Calculated properties

## orthorhombic Si2CN4 [Aea2, #41], W_C defect, using elemental reference phases for the atomic chemical potentials
hybrid DFT (HSE06) results
remark: a hybrid suits this metal reservoir poorly; not checked against measurements
ΔEf(q = -2) with the Fermi energy at the VBM: 10.42 eV
ΔEf(q = -3) with the Fermi energy at the VBM: 15.50 eV
ΔEf(q = -4) with the Fermi energy at the VBM: 21.18 eV

## corundum-type Ga2O3, Ca_Ga defect, growth conditions chosen to minimise the dopant's formation energy, chemical potentials of -5.74 eV (Ca) and -3.53 eV (Ga) referenced to the elements
r2SCAN with HSE06 band edges + a polaron self-interaction correction results
remark: not checked against measurements
ΔEf(q = 0) with the Fermi energy at the VBM: 3.04 eV

## tetragonal ordered Mg0.5Zn0.5Se [P-4m2, #115], Ni_Mg defect, atomically ordered alloy, growth limit most favourable to defect formation, nickel and magnesium chemical potentials of 0 and -2.2 eV, respectively, measured from the elements
r2SCAN+rVV10 with HSE06 band edges results
remark: not checked against measurements
ΔEf(q = +1) with the Fermi energy at the VBM: 0.00 eV
ΔEf(q = 0) with the Fermi energy at the VBM: 0.54 eV
ΔEf(q = -1) with the Fermi energy at the VBM: 2.82 eV
ΔEf(q = -2) with the Fermi energy at the VBM: 6.57 eV
ΔHf (EF = E_VBM + Eg/2): 0.54 eV

## ordered Hf0.5Zr0.5O2 [P-1, #2], Mn_Hf defect, atomically ordered alloy, growth limit most favourable to defect formation, manganese and hafnium chemical potentials of -4 and -9.21 eV, respectively, measured from the elements
r2SCAN with HSE06 band edges results
remark: not checked against measurements
ΔEf(q = +1) with the Fermi energy at the VBM: 0.66 eV
ΔEf(q = 0) with the Fermi energy at the VBM: 1.31 eV
ΔEf(q = -1) with the Fermi energy at the VBM: 3.67 eV
ΔEf(q = -2) with the Fermi energy at the VBM: 6.68 eV
ΔHf (EF = E_VBM + Eg/2): 0.98 eV

## cubic ordered Mg0.25Zn0.75Se [P-43m, #215], Gd_Zn defect, ordered alloy phase, chemical potential of gadolinium set to 0 eV and of zinc to 0 eV, measured from their elemental values
r2SCAN with HSE06 band edges results
remark: the guest's 4f shell is frozen; not checked against measurements
ΔEf(q = +1) with the Fermi energy at the VBM: -3.33 eV
ΔEf(q = -1) with the Fermi energy at the VBM: 2.43 eV
ΔHf (EF = E_VBM + Eg/2): -2.01 eV

## c-BAs, Ca_B defect, growth conditions chosen to minimise the dopant's formation energy, chemical potentials of -2.67 eV (Ca) and -0.24 eV (B) referenced to the elements
r2SCAN with HSE06 band edges results
remark: not converged with the cell's size; not checked against measurements
ΔEf(q = +1) with the Fermi energy at the VBM: 6.67 eV
ΔEf(q = 0) with the Fermi energy at the VBM: 7.05 eV
ΔEf(q = -1) with the Fermi energy at the VBM: 7.87 eV
ΔHf (EF = E_VBM + Eg/2): 6.95 eV

## Al7BN8 [Cm], Ru on Al's site, an ordered alloy, on the 4b site with 4 N neighbours at a mean 1.90 Å, in the growth that favours it most, with chemical potentials relative to the elements of 0 eV for Ru and -2.23 eV for Al
r2SCAN with HSE06 band edges results
remark: the host itself is unstable; the chemical potentials are unsure; not checked against measurements
ΔEf(q = +2) with the Fermi energy at the VBM: -0.15 eV
ΔEf(q = +1) with the Fermi energy at the VBM: 1.40 eV
ΔEf(q = 0) with the Fermi energy at the VBM: 3.90 eV
ΔEf(q = -1) with the Fermi energy at the VBM: 7.17 eV
ΔEf(q = -2) with the Fermi energy at the VBM: 11.28 eV
ΔHf (EF = E_VBM + Eg/2): 3.90 eV

## normal spinel Al2MgO4, Ag_i defect, at the chemical-potential limit giving the lowest formation energy, Δμ(Ag) = 0 eV (elemental reference)
r2SCAN with HSE06 band edges results
remark: a lower state may be missing; the defect may not keep this charge in a larger cell; an unsure finite-size correction; not checked against measurements
ΔEf(q = +5) with the Fermi energy at the VBM: 0.58 eV

## monoclinic BiSbTe3 [P2/m, #10], B_i defect, ordered phase of the alloy, optimal growth conditions for incorporation, B chemical potential 0 eV relative to its elemental reference
r2SCAN+rVV10 with HSE06 band edges results
remark: an unsure finite-size correction; a lower state may be missing; not checked against measurements
ΔEf(q = +3) with the Fermi energy at the VBM: 1.35 eV
ΔEf(q = +2) with the Fermi energy at the VBM: 1.64 eV
ΔEf(q = +1) with the Fermi energy at the VBM: 1.86 eV
ΔEf(q = -1) with the Fermi energy at the VBM: 3.34 eV
ΔHf (EF = E_VBM + Eg/2): 2.17 eV

## cubic ordered In0.25Al0.75As [P-43m, #215], Si_i defect, ordered phase of the alloy, optimal growth conditions for incorporation, Si chemical potential 0 eV relative to its elemental reference
r2SCAN with HSE06 band edges results
remark: a lower state may be missing; not checked against measurements
ΔEf(q = +2) with the Fermi energy at the VBM: 1.92 eV
ΔEf(q = +1) with the Fermi energy at the VBM: 3.03 eV
ΔEf(q = 0) with the Fermi energy at the VBM: 3.91 eV
ΔEf(q = -1) with the Fermi energy at the VBM: 5.86 eV
ΔEf(q = -2) with the Fermi energy at the VBM: 7.75 eV
ΔHf (EF = E_VBM + Eg/2): 3.91 eV

## Al2SbAs [P-4m2], Cu on Al's site, an ordered alloy, in the growth that favours it most, with chemical potentials relative to the elements of -0.11 eV for Cu and -0.48 eV for Al
r2SCAN+rVV10 with HSE06 band edges + a polaron self-interaction correction results
remark: not checked against measurements
ΔEf(q = -1) with the Fermi energy at the VBM: 2.19 eV
ΔHf (EF = E_VBM + Eg/2): 1.53 eV

## orthorhombic ordered Mg0.5Zn0.5O [Pmc2_1, #26], Al_Mg defect, atomically ordered alloy, growth limit most favourable to defect formation, aluminum and magnesium chemical potentials of -3.57 and -2.66 eV, respectively, measured from the elements
r2SCAN with HSE06 band edges results
remark: the host itself is unstable; the chemical potentials are unsure; not checked against measurements
ΔEf(q = +1) with the Fermi energy at the VBM: -3.09 eV
ΔHf (EF = E_VBM + Eg/2): -1.16 eV

## cubic ordered Ga0.25Al0.75P [P-43m, #215], Si_Ga defect, atomically ordered alloy, growth limit most favourable to defect formation, silicon and gallium chemical potentials of -0.25 and -0.94 eV, respectively, measured from the elements
r2SCAN with HSE06 band edges results
remark: not checked against measurements
ΔEf(q = +1) with the Fermi energy at the VBM: -1.18 eV
ΔEf(q = -1) with the Fermi energy at the VBM: 3.83 eV
ΔHf (EF = E_VBM + Eg/2): -0.03 eV

## cubic ordered AlSb0.75As0.25 [P-43m, #215], Ta_i defect, ordered phase of the alloy, optimal growth conditions for incorporation, Ta chemical potential -0.44 eV relative to its elemental reference
r2SCAN+rVV10 with HSE06 band edges results
remark: a lower state may be missing; the defect may not keep this charge in a larger cell; not checked against measurements
ΔEf(q = -2) with the Fermi energy at the VBM: 7.52 eV

## monoclinic As2Se3 [P2_1/c, #14], Ca_As defect, occupying the 4e lattice site, which has 3 selenium nearest neighbours at 2.42 Å on average, grown to best favour this defect, with calcium and arsenic chemical potentials of -4.65 eV and -0.34 eV measured from their elemental values
r2SCAN+rVV10 with HSE06 band edges results
remark: not checked against measurements
ΔEf(q = +3) with the Fermi energy at the VBM: 0.63 eV
ΔEf(q = +1) with the Fermi energy at the VBM: 0.74 eV
ΔEf(q = -1) with the Fermi energy at the VBM: 2.25 eV
ΔHf (EF = E_VBM + Eg/2): 1.26 eV

## rhombohedral YOF, Pd_i defect, at the chemical-potential limit giving the lowest formation energy, Δμ(Pd) = 0 eV (elemental reference)
r2SCAN with HSE06 band edges results
remark: a lower state may be missing; an unsure finite-size correction; not checked against measurements
ΔEf(q = +4) with the Fermi energy at the VBM: -3.31 eV
ΔEf(q = +3) with the Fermi energy at the VBM: -2.30 eV

## tetragonal SnZn2O4 [P4_122, #91], B_O defect, lattice site 8d, neighbors Zn ×2 and Sn ×2 at avg. 2.11 Å, best-case growth for incorporation, element-referenced chemical potentials B: -2.44 eV, O: -2.81 eV
r2SCAN with HSE06 band edges results
remark: an unsure finite-size correction; not checked against measurements
ΔEf(q = +4) with the Fermi energy at the VBM: -4.90 eV

## InSb, Pb_In defect, growth conditions chosen to minimise the dopant's formation energy, chemical potentials of -0.07 eV (Pb) and -0.41 eV (In) referenced to the elements
r2SCAN+rVV10 with HSE06 band edges + a hydrogenic model with r2SCAN's band mass results
remark: an unsure finite-size correction; not checked against measurements
ΔEf(q = 0) with the Fermi energy at the VBM: 0.59 eV

## GaSb, Li_i defect, at the chemical-potential limit giving the lowest formation energy, Δμ(Li) = -0.85 eV (elemental reference)
r2SCAN+rVV10 with HSE06 band edges results
remark: an unsure finite-size correction; a lower state may be missing; not checked against measurements
ΔEf(q = +1) with the Fermi energy at the VBM: 0.00 eV
ΔHf (EF = E_VBM + Eg/2): 0.44 eV

## cubic TiSrO3, Zn_Ti defect, growth conditions chosen to minimise the dopant's formation energy, chemical potentials of -2.18 eV (Zn) and -8.87 eV (Ti) referenced to the elements
r2SCAN with HSE06 band edges results
remark: not checked against measurements
ΔEf(q = 0) with the Fermi energy at the VBM: 2.57 eV

## ζ-Nb2O5, Co_i defect, at the chemical-potential limit giving the lowest formation energy, Δμ(Co) = 0 eV (elemental reference)
r2SCAN with HSE06 band edges results
remark: a lower state may be missing; an unsure finite-size correction; not checked against measurements
ΔEf(q = +7) with the Fermi energy at the VBM: -10.46 eV
ΔEf(q = +5) with the Fermi energy at the VBM: -9.75 eV

## luzonite Ga3AlAs4 [P-43m], Ni on Ga's site, an ordered alloy, in the growth that favours it most, with chemical potentials relative to the elements of -0.36 eV for Ni and -0.67 eV for Ga
r2SCAN with HSE06 band edges results
remark: not converged with the cell's size; not checked against measurements
ΔEf(q = +1) with the Fermi energy at the VBM: 1.78 eV

## rock-salt PbS, La_Pb defect, growth conditions chosen to minimise the dopant's formation energy, chemical potentials of -4.32 eV (La) and 0 eV (Pb) referenced to the elements
r2SCAN+rVV10 with HSE06 band edges + a hydrogenic model with r2SCAN's band mass results
remark: not checked against measurements
ΔEf(q = 0) with the Fermi energy at the VBM: 0.31 eV

## CdTe, Ba_Cd defect, growth conditions chosen to minimise the dopant's formation energy, chemical potentials of -3.2 eV (Ba) and 0 eV (Cd) referenced to the elements
r2SCAN+rVV10 with HSE06 band edges results
remark: not converged with the cell's size; not checked against measurements
ΔEf(q = +1) with the Fermi energy at the VBM: 1.37 eV
ΔEf(q = 0) with the Fermi energy at the VBM: 1.49 eV
ΔHf (EF = E_VBM + Eg/2): 1.49 eV